First-principles data

GGA-PBEsol run on A15 Cr₃Rh, Cu(Rh) defect, sublattice concentration 1/8 finished: density of states N(E) averaged over approximately E_F ± 0.4 eV = 1.343 states/eV per atom
MACE-MPA-0 (machine-learned potential) run on L12 Ni₃Fe [Pm3̄m], Ge(Fe) defect, sublattice concentration 1/8 finished: energy of substitution = -0.52 eV